{"formula": "(1 0 1) tetragonal Ge1 Se4 Sn1 surface", "sg": "P-42c", "case": "film 10.1 angstroms in thickness", "xc": "hybrid DFT (HSE06)", "ionization energy [eV]": 6.13}
{"formula": "rhombohedral Ir1 Ni1 Sr2", "sg": "R3m", "case": "substitutional Rh on the Ir site (RhIr), 1-in-7 replacement", "xc": "r²SCAN+rVV10", "density of states within about 0.4 eV of the Fermi level [states/eV per atom]": 1.141}
{"formula": "hexagonal Al3 Pd2 Rh1 Zr3", "sg": "P-62m", "xc": "hybrid DFT (HSE06)", "density of states within about 0.2 eV of the Fermi level [states/eV per atom]": 0.455}
{"formula": "(0 1 0) monoclinic Ga5 Mg1 surface", "sg": "C2/m", "case": "film 8.0 angstroms in thickness", "xc": "DFT-PBEsol", "theoretical band gap [eV]": 0.00}